Computed values

formula & symmetry & system & method & remark & result \\
\hline
Bi$_4$Sc$_5$Te & I4/m & - & PBEsol & - & density of states N(E) averaged over approximately E$_F$ ± 0.2 eV 0.319 states/eV per atom; Voigt–Reuss–Hill shear modulus 35.65 GPa; E$_{VRH}$ 90.61 GPa; second-order elastic constant C$_{11}$ 139.7 GPa; second-order elastic constant C$_{12}$ 37.82 GPa; second-order elastic constant C$_{13}$ 20.55 GPa \\
In$_6$La$_5$Sr & Immm & neutral strontium on the lanthanum site (SrLa) (site 2 of 3), 24-site supercell, all Δμ = 0 relative to the elemental phases & HSE06 & doubtful: it includes the strain energy of another functional's geometry & energy of formation 0.5 eV \\
AgAsPbS$_3$ & P2$_1$/c & iodine substitutional on sulfur (IS) (3-fold site), 1 in every 12 substituted & HSE06 & - & calculated highest occupied to lowest unoccupied eigenvalue gap 0.000 eV \\
Ge$_5$Sn & Pmm2 & antimony substitutional on germanium (SbGe) (site 4 of 7), 1 in every 20 substituted & HSE06 & doubtful: it includes the strain energy of another functional's geometry & substitutional energy 0.8 eV \\
Ba$_2$F$_6$Ni & - & (0001) thin film, ≈9-Å-thick layer, indices in the ordered crystal's lattice basis & PBEsol & - & net spin moment 0.2 μB per atom \\
La3Zn2Al & P4/mmm & (110) surface, 7.8 Å film & PET-OMat-S (machine-learned potential) & - & E$_{surf}$ 0.7 J/m^2 \\
Ag2ZnSnS4 & I-42m & O substituting for S, 1 in 16 & PBEsol & - & substitutional energy -0.6 eV \\
Hf$_3$PtSe$_8$ & C2/m & neutral missing selenium atom (VSe) (site 3 of 4), supercell of 36 atoms & HSE06+D3(BJ) & - & calculated width of the largest electronic gap close to E$_F$ 0.839 eV; calculated highest occupied to lowest unoccupied eigenvalue gap 0.000 eV; highest spin magnetic moment among all atomic sites 0.000 μ_B \\
Nb6Ta3Mo2Ti & Immm & - & MACE-MPA-0 (machine-learned potential) & - & Voigt–Reuss–Hill shear modulus 25.60 GPa; E$_{VRH}$ 73.39 GPa; largest normal-mode wavenumber at the simulation cell's Brillouin-zone center 204.9 1/cm; energy relative to the composition-weighted average of Nb$_6$Mo$_5$Ti and Nb$_6$Ta$_5$Ti in their Immm forms 12.68 meV per atom; polycrystalline Poisson's ratio ν (Hill average) 0.434; aggregate compressional wave velocity V$_P$ 4.554 km/s \\
Al$_2$Ti & P6$_3$/mmc & - & PBEsol & - & ΔH$_f$ -0.3 eV atom⁻¹ \\
Au$_4$BiK$_8$P$_2$Sb & Imm2 & - & PBEsol & - & mean atomic volume 31 Å^3/atom \\
NbTe$_4$Zr & C2/m & ultrathin sheet, thickness of 2 layers & LDA & - & calculated band-gap energy 0.0 eV \\
HfTe$_4$Ti & P2/m & indium substitutional on hafnium (InHf), 1 in every 4 substituted & rVV10 & - & substitutional energy 2.3 eV \\
Cd$_3$STe$_2$ & P3m1 & (11$\bar{2}$0) facet, 6.6 Å thick film & WC & - & electron affinity (EA) 3.7 eV \\
InTi$_5$ & - & (010) thin film, ≈12 Å thick, Ti → Sc substitution at the outermost Ti sites & PBEsol & - & net spin moment 0.0 μB per atom \\
IrSiTa & Pnma & (110) facet, 8.1 Å thick film & LDA & doubtful: it includes the strain energy of another functional's geometry & E$_{surf}$ 3.4 J/m^2 \\
BiRhSe & P2$_1$3 & ruthenium substitutional on rhodium (RuRh), 1 in every 8 substituted & SevenNet-0 (machine-learned potential) & - & substitutional energy 0.5 eV \\
SiN2 & Pa-3 & (110) surface, 7.9 Å film & BEEF-vdW & - & electron affinity (EA) 5.1 eV \\
O$_6$PbRuTe & P312 & (11$\bar{2}$0) facet, 5.3 Å thick film & HSE03 & - & electron affinity (EA) 5.1 eV \\
AsBrCd$_3$Cl$_2$ & Pm & neutral chlorine self-interstitial (Cl$_{i}$), supercell of 28 atoms & HSE06 & doubtful: a hybrid seldom loses a moment, so this one has probably kept a false state from its start & calculated width of the largest electronic gap close to E$_F$ 1.470 eV; calculated highest occupied to lowest unoccupied eigenvalue gap 0.000 eV; total spin moment m$_s$ of the cell 0.000 μ_B; highest spin magnetic moment among all atomic sites 0.000 μ_B \\
FeNb$_3$Zr$_2$ & R$\bar{3}$m & cobalt substitutional on iron (CoFe), 1 in every 4 substituted & PBEsol & - & substitutional energy 0.0 eV \\
Co$_5$Ru$_2$ & - & (0001) thin film, t$_{film}$ ≈ 14 Å, surface ∥ parent {111}_cubic, outermost Ru → Fe & PBEsol+DMFT & - & calculated band-gap energy 0.0 eV \\
CuSn$_2$ & Fm$\bar{3}$m & (311) facet, 9.6 Å thick film & PBEsol & - & density of states N(E) averaged over approximately E$_F$ ± 0.2 eV 0.440 states/eV per atom \\
Pb$_3$S$_2$Te & P$\bar{1}$ & neutral missing lead atom (VPb) (next to 3 S and 3 Te), supercell of 24 atoms & TASK & - & calculated width of the largest electronic gap close to E$_F$ 1.825 eV; calculated highest occupied to lowest unoccupied eigenvalue gap 0.000 eV \\
Cd$_5$HgS$_3$Se$_2$Te & Cm & - & r2SCAN0 & doubtful: it includes the strain energy of another functional's geometry & energy relative to the composition-weighted average of Cd$_5$HgS$_3$Te$_3$ and Cd$_5$HgS$_3$Se$_3$ in their Cm forms 10.28 meV per atom \\
Fe$_{15}$Mn & Pm$\bar{3}$m & neutral missing iron atom (VFe) (site 1 of 4), 32-atom host supercell, Fe-rich regime & r²SCAN & - & energy of formation 1.5 eV \\
Ag$_4$La$_3$Mg & P4/mmm & neutral magnesium on the lanthanum site (MgLa) (12-fold site), 32-site supercell, all Δμ = 0 relative to the elemental phases & PBEsol & doubtful: the cell's symmetry or starting geometry may have kept it from a lower structure & energy of formation 0.0 eV \\
C$_2$Ge$_5$Si & Pm & - & BEEF-vdW & - & density of states N(E) averaged over approximately E$_F$ ± 0.4 eV 0.065 states/eV per atom; energy relative to the composition-weighted average of CSi$_3$ and CGe$_3$ in their Pmmn forms 5.945 meV per atom \\
Ga$_2$MnO$_8$Sb & Cmmm & indium substitutional on gallium (InGa), 1 in every 4 substituted & r²SCAN & - & density of states N(E) averaged over approximately E$_F$ ± 0.4 eV 0.312 states/eV per atom; spin polarisation of the electronic states near the Fermi level 68.89 %; total spin moment m$_s$ of the cell 4.021 μ_B; highest spin magnetic moment among all atomic sites 2.470 μ_B \\
Al$_2$AsGa$_2$N$_3$ & P1 & neutral missing gallium atom (VGa) (site 3 of 4), supercell of 32 atoms & r²SCAN & - & maximum host-atom displacement 0.446 Å \\
Ag$_4$Zn$_3$ & Cmmm & neutral missing zinc atom (VZn), supercell of 28 atoms & HSE06 & - & density of states N(E) averaged over approximately E$_F$ ± 0.4 eV 0.263 states/eV per atom \\
Ag$_2$CuS$_4$Sb & I$\bar{4}$2m & arsenic substitutional on sulfur (AsS), 1 in every 16 substituted & LDA & doubtful: it includes the strain energy of another functional's geometry & substitutional energy 1.0 eV \\